First-principles data

* a-SiO2 with a surface fluorine concentration of 4.1 at./nm², etch step (*O)2SiF2 + CF2(g) → (*O)SiF2-CF2-*O (CF2 inserting into the Si-O back bond), at a site with one Si that starts bonded to F at 1.56, F at 1.58, O at 1.60 and O at 1.61 Å, whose 1.61 Å bond breaks, 1.45 nm² cell: transition-state theory on HSE06-D3(BJ)//r2SCAN+rVV10 with a ωB97M-V cluster correction (remark: r2SCAN+rVV10 missed its lab check on barriers; one patch of a glass that a learned potential made; one site of one small amorphous model; the surface is metastable, as it has a lower form) log10 of the reaction rate per free site in s⁻¹ from the gas phase at 1 Torr and 25 °C -10.1, log10 of the reaction rate per free site in s⁻¹ from the gas phase at 1 Torr and 250 °C -5.4, log10 of the reaction rate per free site in s⁻¹ from the gas phase at 1 Torr and 600 °C -2.8, log10 of the rate constant in s⁻¹ for passage from the adsorbed state through the TS at 25 °C -2.1, log10 of the rate constant in s⁻¹ for passage from the adsorbed state through the TS at 250 °C 3.5
* the gas-phase reaction Ga(OMe)3 → Ga(OMe)2 + OMe: a collision-limit estimate on r2SCAN-D4//PBE0-D3(BJ) (remark: not checked against measurements) common logarithm of an upper bound on the high-pressure-limit rate constant in s⁻¹ at 200 °C -17.4, common logarithm of an upper bound on the high-pressure-limit rate constant in s⁻¹ at 300 °C -11.0, common logarithm of an upper bound on the high-pressure-limit rate constant in s⁻¹ at 400 °C -6.5
* slab model of the tetragonal ZrO2 (101) surface (P42/nmc, free-standing, 5 cation layers), indexed on a 3.6 × 3.6 × 5.2 Å cell, with 4 HF taken up on each face per 45 Å² cell: r2SCAN+rVV10 (remark: not checked against measurements) longitudinal surface stress along the 7.19 Å edge of the surface cell (negative if compressive) -2.22 N/m, surface stress in the in-plane direction orthogonal to the 7.19 Å edge of the surface cell (positive values tensile) 0.31 N/m, magnitude of the surface stress fxy (x along the 7.19 Å cell edge) 0.00 N/m
* pristine Au(111), ordered monolayer of the phosphonic acid C8H19O3P (R-PO(OH)2 → RPO3* + H2, R = octyl), 3.92 molecules per nm², 2 per cell: optB88-vdW on rev-vdW-DF2 geometries (remark: not checked against measurements; noisy by about 0.05 eV; without the herringbone reconstruction) work function of the surface without the monolayer 5.51 eV
* zinc-blende AlSb, substitutional Te on the Sb site, charge +1, no free-carrier scattering: HSE06 (partly with r2SCAN force constants) + T-matrix and Boltzmann transport (remark: the same calculation in r2SCAN missed its lab check on dopants that give free carriers; the defect's scattering is probably a little low) phononic thermal conductivity at 300 K with 1 × 10¹⁷ defects per cubic centimeter 68.6 W/m·K, lattice thermal conductivity at 300 K for a defect concentration of 1 × 10¹⁸ cm⁻³ 68.4 W/m·K, phononic thermal conductivity at 300 K with 1 × 10¹⁹ defects per cubic centimetre 67.2 W/m·K, κ_latt(300 K) at a defect concentration of 1×10²⁰ cm⁻³ 58.4 W/m·K, κ_lat(300 K) at a defect concentration of 1×10²¹ cm⁻³ 35.0 W/m·K
* Ag-Sc-Al compound Ag2ScAl (Fm-3m): DFT-r2SCAN (remark: not checked against measurements) Fermi surface area (both spin channels included) 21.6 Å⁻², Fermi velocity averaged over the Fermi surface 6.79 ×10⁵ m/s, electronic density of states at the Fermi energy, N(EF) 0.385 states/(eV atom)
* the reaction CNC(CH3)NC* → CNC(CH2)NC* + H* on Rh(111) precovered with 9.9 O per nm², 1.01 nm² cell: harmonic transition-state theory on r2SCAN+rVV10//rev-vdW-DF2 (remark: the same calculation in rev-vdW-DF2 missed its lab check on clean surfaces' barriers; the layer rearranges into a higher form than its reference, and a lower one may exist; the search may have missed a lower arrangement of the layer; the slab's lower magnetic state isn't used) log₁₀ of the forward rate constant kf (s⁻¹) at 200 °C -11.2, log₁₀ of the forward rate constant kf (s⁻¹) at 300 °C -7.2, log₁₀ of the forward rate constant kf (s⁻¹) at 400 °C -4.3, common logarithm of the rate constant of the back reaction in s⁻¹ per site, at 300 °C and unit coverages 3.1
* wurtzite GaN (P6_3mc), W interstitial defect, charge +3, spin 1/2, about Cs symmetry, nucleus: Ga with 4 N at 1.91 to 2.02 Å, 2.91 Å from the atom with the most spin: DD-PBE0 on HSE06 geometries CQ(⁶⁹Ga) 25.1 MHz, spin density integrated over the atom's Voronoi cell 0.006 electrons
* amorphous InGaZnO4 (cooled at 270 K/ps), Zn atom (neighbours O at 1.99, 2.00, 2.05 and 2.05 Å; nearest metal Zn at 2.94 Å), defect-free, quenched sample 4: LAK ΔSCF on r2SCAN geometries (remark: not checked against measurements; a learned potential made the glass) Zn 2p XPS binding energy shift vs. the mean over Zn atoms in the defect-free film 0.11 eV
* free-standing (101) slab of polar orthorhombic (Pca21) HfO2 with 5 cation layers, polar axis c, bare: r2SCAN+rVV10 (remark: not checked against measurements; it may have no barrier to the lower form; only metastable) layer-resolved ECoN, cation layer 1 from the positive (P+) polar surface 4.4, layer-resolved ECoN, cation layer 2 from the positive (P+) polar surface 6.1, layer-resolved ECoN, cation layer 3 from the positive (P+) polar surface 6.8, layer-resolved ECoN, cation layer 4 from the positive (P+) polar surface 6.5, layer-resolved ECoN, cation layer 5 from the positive (P+) polar surface 5.0
* C2H2 adsorbed on Si-terminated MnP-type RhSi(011) (axes b < a < c): detailed balance with unit sticking on r2SCAN+rVV10//rev-vdW-DF2 (remark: the same calculation in rev-vdW-DF2 missed its lab check on binding energies) log₁₀ of the desorption rate coefficient in s⁻¹ at 200 °C -7.5, log₁₀ of the desorption rate coefficient in s⁻¹ at 300 °C -3.2, log₁₀ of the desorption rate coefficient in s⁻¹ at 400 °C -0.2
* t-Hf0.5Zr0.5O2:Ga (P42/nmc) with 6.25% Ga on the cation sublattice and 1.56% charge-compensating V_O on the O sublattice, clamped to the polar phase's (001) plane at -3% biaxial strain, in its own lowest orientation, one quasi-random Hf15Zr15Ga2O63 cell: DFT-r2SCAN (remark: the same calculation in r2SCAN+rVV10 missed its lab check; the tetragonal cell is distorted, and is tetragonal only on average) mean strain-clamped static permittivity, electronic plus ionic 32.3, out-of-plane static permittivity at constant strain, with the four-fold axis perpendicular to the film 17.9, smallest principal component of the clamped static dielectric tensor 17.9, intermediate principal static dielectric constant at constant strain 35.6, largest principal low-frequency dielectric constant, clamped (fixed strain) 43.3
* Si0.5Ge0.5(100)-(2×1), with one H on each dimer atom, after adsorbing 3.3 HF per nm², reaction HF(g) → HF(surface, split or whole), 1.23 nm² cell: rev-vdW-DF2//r2SCAN+rVV10 (remark: r2SCAN+rVV10 missed its lab check on metals; a rebuilt layer, which a real surface needn't reach; one random arrangement of the alloy) average reaction energy from zero to this coverage -1.18 eV, mean energy of reaction for raising the coverage from 2.4 per nm² to this value -0.86 eV
* 4H-SiC (P63mc), P on Si's site next to interstitial H, on the hexagonal site of Si, net spin 1 μB at charge +1 and 0 μB at charge 0, in a metastable form at charge +1: DFT-HSE06 (remark: one charge is never the lowest (negative U)) (+1/0) thermodynamic transition level above the valence band edge 0.67 eV, (+1/0) thermodynamic transition level below the conduction band edge 2.47 eV
* R-type WSe2 homobilayer with AbA BcB stacking, at -1% biaxial strain, sites lettered from the bottom, anions in capitals: rev-vdW-DF2 with spin-orbit coupling (remark: not checked against measurements) ΔEVB at K (two highest valence bands) 58 meV, difference in mean electrostatic potential at the atomic sites (upper layer minus lower) -46.6 mV
* LiCaGe2 (Pnma), r2SCAN structure, axes b < a < c: HSE06 + Boltzmann transport with a constant mean free path (remark: not checked against measurements) orbital MR (B ⊥ I, Bλ = 100 T nm, three-axis average) 0.54 %, orbital MR (B ⊥ I, Bλ = 1000 T nm, three-axis average) 20 %, longitudinal orbital MR (three-axis average, field × mean free path = 100 T nm) 0.19 %, longitudinal orbital MR (three-axis average, field × mean free path = 1000 T nm) 5.3 %
* CCO* on Ru(10-15): rev-vdW-DF2 shortest adsorbate-to-substrate C–Ru bond distance 2.00 Å, shortest adsorbate-to-substrate O–Ru bond distance 2.13 Å, d_C–C of the adsorbed species 1.43 Å, length of the C–O bond in the adsorbed state 1.29 Å
* the reaction Mo(N(CH3)2)(NH3)* → Mo(N(CH3)2)(NH2)* + H* on Mo/N-terminated β-Mo2N(001): harmonic transition-state theory on optB88-vdW//rev-vdW-DF2 (remark: the same calculation in rev-vdW-DF2 missed its lab check on barriers) log₁₀ of the forward rate constant kf (s⁻¹) at 200 °C 7.0, log₁₀ of the forward rate constant kf (s⁻¹) at 300 °C 7.9, log₁₀ of the forward rate constant kf (s⁻¹) at 400 °C 8.6, common logarithm of the rate constant of the back reaction in s⁻¹ per site, at 300 °C and unit coverages -2.0
* Cu2O(100) (native Cu oxide model, 5.6 bridging OH/nm²) vs. methylated a-SiO2 (SiOCH model, 2.8 Si-CH3/nm² and 1.4 OH/nm²), initial uptake of bis(ethylcyclopentadienyl)ruthenium after the inhibitor acetic acid (100 Pa; a full layer wherever it stays), precursor at 10 Pa: transition-state theory on optB88-vdW//r2SCAN+rVV10 (no better than guessing on published processes) (remark: r2SCAN+rVV10 missed its lab check on sticking probabilities; first steps on ideal surfaces, not a film's selectivity; one patch of a glass that a learned potential made; the limits are for a further step that takes 1 s or no time; the slab may have a lower form; this approach missed its lab check on selectivity; uptake on oxidised Cu is rough) lower limit of log10 of the uptake rate on oxidized Cu over that on SiOCH at 150 °C -12.0, lower limit of log10 of the uptake rate on oxidized Cu over that on SiOCH at 250 °C -13.2, lower limit of log10 of the uptake rate on oxidized Cu over that on SiOCH at 350 °C -13.9, upper limit of log10 of the uptake rate on oxidized Cu over that on SiOCH at 150 °C -6.7, upper limit of log10 of the uptake rate on oxidized Cu over that on SiOCH at 250 °C -6.3, upper limit of log10 of the uptake rate on oxidized Cu over that on SiOCH at 350 °C -6.0
* copper oxide Cu2O (Pn-3m), substitutional Mg on the Cu site, in its lowest form at each charge: DFT-r2SCAN (remark: the supercell may bias an open shell's anisotropy; not checked against measurements) minimum dE_f/dε over defect orientations for biaxial tensile strain in the (001) plane, charge state 0 6 meV/%, maximum dE_f/dε over defect orientations for biaxial tensile strain in the (001) plane, charge state 0 55 meV/%, rate of change of the formation energy with uniaxial-stress tensile strain along [110], q = 0, lowest value over orientations -8 meV/%, dE_f/dε for uniaxial stress ∥ [110] (ε > 0 in tension, q = 0, max. over orientations) 15 meV/%
* ZrO2 (polar orthorhombic Pca2₁) doped with Sc on 6.25% of the cation sublattice and charge-balanced by vacancies on 1.56% of O sites, clamped to the polar phase's (111) plane at +3% biaxial strain, in its own lowest orientation, one quasi-random Zr30Sc2O63 cell: DFT-PBEsol (remark: not checked against measurements; the polar phase is strongly distorted; the best-oriented polar phase is strongly distorted) total energy difference with respect to the Pca2_1 ferroelectric film 0.0 meV per formula unit
* gaseous CH3C(CH2)NC(CH3)NCCH2, 10 Pa in 100 Pa of N2: unimolecular rate theory on CCSD(T)//PBE0-D3(BJ) (remark: the same calculation in ωB97M-V missed its lab check on main-group rates; faster routes may be missing) log10 of an upper bound on the summed rates of all one-step unimolecular decomposition channels in s⁻¹ at 100 °C -12.3, log10 of an upper bound on the summed rates of all one-step unimolecular decomposition channels in s⁻¹ at 200 °C -5.5, log10 of an upper bound on the summed rates of all one-step unimolecular decomposition channels in s⁻¹ at 300 °C -1.1, log10 of an upper bound on the summed rates of all one-step unimolecular decomposition channels in s⁻¹ at 400 °C 2.0, lower bound on the temperature at which the total one-step unimolecular decomposition rate reaches 0.01 s⁻¹ 275 °C
* wet-etch step in which aqueous Cl⁻ breaks the Ti-O bond of the TiO2 cluster model Ti(OH)3-OTi(OH)3, 3 further explicit waters, etchant at 1 mol/L, a path on which the metal first binds the new group: B3LYP-D4/C-PCM (remark: this method missed its lab check; the metal has fewer neighbors than in many solids, so may react far more easily than its film; the metal may hold too few waters; ωB97M-V's barriers on metals are below measured ones; forms with a further bridge, which can be much lower, were left out) free energy rise between the two structures that determine the ωB97M-V barrier (25 °C) 66.9 kJ mol⁻¹
* amorphous In-Zn oxide (In:Zn = 5:1), In atom (bonded to 5 O; 2.84 Å from the defect) at interstitial H (charge -1; as a hydroxyl; nearest metals Zn at 2.5 Å, In at 2.6 Å, In at 2.8 Å, In at 2.9 Å and In at 2.9 Å): LAK on r2SCAN geometries (remark: such values missed their lab check, which had only other elements; a learned potential made the glass; it may ionize in a larger cell; metals trap two of the electrons, and in HSE06 such forms are almost never as stable as charge +1; includes a lasting rearrangement of the glass; the sign means little, as η is near 1) ¹¹⁵In NQCC (C_Q) -326 MHz